DFT results

Task: estimate the ωB97X-D3(BJ) result for gaseous MoCl(OMe)⁻ (sextet, anion of: chloro(methoxo)molybdenum).
Answer: Hirshfeld charge on Mo 0.05 e, Hirshfeld charge on Cl -0.53 e, total Hirshfeld charge of the OCH₃ ligand -0.52 e, Hirshfeld spin population on the Mo atom 4.66, Hirshfeld spin population on the Cl atom 0.15 and Hirshfeld spin population on the methoxy ligand 0.19

Q: What does HSE06 ΔSCF on r2SCAN geometries give for a defect pair of B incorporated on the C sublattice and F incorporated on the C sublattice in 4H-SiC (P6<sub>3</sub>mc) (4H polytype, charge +2, on the C site with 4 Si at 1.89 Å and the C site with 4 Si at 1.88 to 1.90 Å, atom: B with 4 Si at 1.84 to 1.97 Å, part of the defect) (remark: such values missed their lab check, which had only other elements)?
A: The B 1s BE shift referenced to the boron-on-silicon defect with charge -1 is -2.35 eV.

Q: What does HSE give for H incorporated on the P sublattice in zinc-blende InP (F-43m) (charge +2, H relaxed off the site)?
A: The on-site spring constant k<sub>min</sub> of hydrogen in the most compliant direction is 1.3 eV/Å², the on-site force constant of H along the intermediate principal axis is 1.6 eV/Å² and the on-site IFC of H (stiffest axis) is 2.0 eV/Å².

Q: What does HSE give for near-interfacial H_i defect in an a-HfO<sub>2</sub>/a-In<sub>3</sub>GaZn<sub>2</sub>O<sub>8</sub> stack (0.6 Å into the amorphous HfO2 from interface 1, bonded to 1 O at charge +1, bonded to 2 Hf + 1 Zn at charge -1) (remark: one site in one model)?
A: The net spin moment of the cell at charge 0 is 1 μB, the nearest-neighbor distance of the H atom, to Hf, charge state 0 is 2.475 Å, the IAO charge on the hydrogen atom (q = 0) is -0.06 e and the Hirshfeld spin population of the most spin-polarized atom, H, charge state 0 is 0.36 μB.

Q: What does ωB97X-D3(BJ) give for gas-phase ligand exchange between RhCl(CO)<sub>2</sub> and AlI<sub>3</sub> to form RhI(CO)<sub>2</sub> and AlClI<sub>2</sub>?
A: The length of the newly formed Rh–I bond in the first product is 2.53 Å, the Mayer bond order between the newly bonded Rh and I atoms in the first product is 0.92 and the Hirshfeld stockholder charge on the first product's rhodium atom is 0.21 e.

Q: What does optB88-vdW//rev-vdW-DF2 give for cleavage of hydrogen from surface-bound CHC, with C2 and H both staying adsorbed, on Al<sub>3</sub>Ti(110) terminated by aluminum (remark: not checked against measurements)?
A: The energy of reaction with all species adsorbed separately is 0.47 eV.

Q: What does rev-vdW-DF2 give for SiI on a NiSi(010) surface terminated by both Ni and Si atoms (indexed with b < a < c)?
A: The smallest bond length between Si of the adsorbate and Ni of the surface is 2.29 Å, the shortest bond between an Si atom of the adsorbate and an Si atom of the surface is 2.41 Å and the Si–I bond length in the adsorbate is 2.48 Å.

Task: estimate the HSE06 (relaxed in HSE06) result for V_O in amorphous In-Ga-Zn-O (In:Ga:Zn = 1:3:6 at. ratio) (remark: a learned potential made the glass; probably too shallow; leaves out levels buried in the valence band; some of its traps are shallow in r2SCAN, and may ionise in a larger cell).
Answer: σ<sub>sites</sub> of the occupied KS defect level, charge 0 0.37 eV

Task: estimate the r2SCAN+rVV10 result for tetragonal (P42/nmc) Hf0.5Zr0.5O2 with La on 12.5% of the cation sites and compensating vacancies on 3.12% of the O sites (clamped to the polar phase's (001) plane at +2% biaxial strain, in its own lowest orientation, one quasi-random Hf14Zr14La4O62 cell) (remark: not checked against measurements; the tetragonal cell is distorted, and is tetragonal only on average).
Answer: average high-frequency dielectric constant ε<sub>∞</sub> 4.79

Task: estimate the r²SCAN result for interstitial H near the interface of amorphous HfO2 on amorphous Al2O3 (4.6 Å into the amorphous Al2O3 from interface 2, bonded to 1 O at charge +1, bonded to 2 Al at charge -1) (remark: one site in one model; the same calculation in HSE06 missed its lab check).
Answer: U_eff (q = 0) -2.74 eV

Q: What does r2SCAN on r2SCAN+rVV10 geometries give for a surface Cu atom (bonded to 9 Cu, and to O of the adsorbate; 0.1 Å above the adsorbate-free surface's top heavy atom; one of 2 alike) beside intact adsorbed MoO2Cl2 on bare Cu(111) (coverage 1.14 per nm²) (remark: partly dissociated, with a bond stretched by over 18%; at best metastable, as a reacted form is lower)?
A: The Bader atomic charge q(Cu) in the electronic ground state is 0.13 e and the atoms-in-molecules (AIM) charge on Cu with the core vacancy present and its charge counted is 0.62 e.

Task: estimate the scalar-relativistic ωB97M-V result for an isolated system of one neutral nitrogen atom and one neutral rhodium atom (lowest electronic state found, relative to the separate atoms) (remark: not checked against measurements).
Answer: energy relative to the separated atoms at R = 0.45 Å 865.3 eV, energy relative to the separated atoms at R = 0.5 Å 643.4 eV, energy relative to the separated atoms at R = 0.6 Å 355.7 eV, energy relative to the separated atoms at R = 0.7 Å 191.9 eV, energy relative to the separated atoms at R = 0.8 Å 103.2 eV and energy relative to the separated atoms at R = 0.9 Å 55.31 eV

Q: What does HSE give for in-plane P_Se + V_Se pair in a suspended 2H-WSe<sub>2</sub> monolayer (remark: such values missed their lab check)?
A: The charge-state transition level (0/-1) referenced to the VBM is 0.64 eV, the charge-state transition level (0/-1) under the CBM is 1.43 eV and the vacuum-aligned ε(0/-1) is -4.83 eV.

Q: What does CCSD(T)//ωB97X-D3(BJ) give for gaseous CoCl(CO) (name: carbonylchlorocobalt) (remark: not checked against measurements)?
A: The VIE is 9.31 eV, the ionization energy (adiabatic) is 8.89 eV, the electron affinity (vertical) is 1.66 eV, the adiabatic EA is 1.99 eV and the negative-ion vertical detachment energy is 2.12 eV.

Task: estimate the rev-vdW-DF2 result for gaseous Zn2Cl4, the dimer of ZnCl2 (from the crystal with space group P42/nmc, 2 formula units per primitive cell).
Answer: dipole moment magnitude 0.00 D and lowest harmonic vibrational wavenumber 25 cm-1

Task: estimate the HSE result for a defect pair of a missing Hf atom and a missing O atom in monoclinic ordered Hf<sub>0.5</sub>Zr<sub>0.5</sub>O<sub>2</sub> (Pc) (polar orthorhombic phase, Hf and Zr in alternate (001) planes, charge -1, spin 1/2, on the O site with 2 Hf and 1 Zr at a mean 2.11 Å, about C1 symmetry, nucleus: Hf with 7 O at 2.06 to 2.25 Å, 3.82 Å from the atom with the most spin) (remark: this charge is never the stable one; the isotropic part lacks core polarization).
Answer: ¹⁷⁷Hf Fermi contact hyperfine interaction -5.41 MHz and axial hyperfine constant b of hafnium-177 with A∥ = a + 2b 1.25 MHz